Computed values

- Sr2NiO3Cl, (100) slab, with a thickness of about 8 Å: DFT (PBEsol) mean density of states in a window of roughly ±0.2 eV centred on EF 0.291 states/eV per atom, spin polarization P close to the Fermi level 19.16 %, maximum local spin moment 0.793 μB
- cubic TiRhCoZn(110) slab (F-43m, no. 216), film thickness 4.2 Å: HISS mean density of states in a window of roughly ±0.2 eV centred on EF 0.458 states/eV per atom
- cubic AuNiSb (F-43m, no. 216): HSE06 hybrid DFT mean density of states in a window of roughly ±0.2 eV centred on EF 0.392 states/eV per atom, mean magnitude of the group velocity on the Fermi surface 10.35 10⁵ m/s
- tetragonal Ir8In (I4/mmm, no. 139): r2SCAN meta-GGA mean density of states in a window of roughly ±0.2 eV centred on EF 1.114 states/eV per atom
- rhombohedral Zr2Ti2C3N(11-20) slab (R-3m, no. 166), film thickness 7.9 Å: DFT-LDA mean density of states in a window of roughly ±0.2 eV centred on EF 0.307 states/eV per atom
- monoclinic V10Mo(001) slab (C2/m, no. 12), film thickness 11.2 Å: HSE06 hybrid DFT mean density of states in a window of roughly ±0.2 eV centred on EF 0.978 states/eV per atom
- tetragonal CaCoSi(100) slab (P4/nmm, no. 129), film thickness 5.8 Å: r2SCAN+rVV10 mean density of states in a window of roughly ±0.2 eV centred on EF 0.565 states/eV per atom
- monoclinic BaAgF6(010) slab (C2/m, no. 12), film thickness 7.7 Å: DFT (PBEsol) mean density of states in a window of roughly ±0.2 eV centred on EF 0.322 states/eV per atom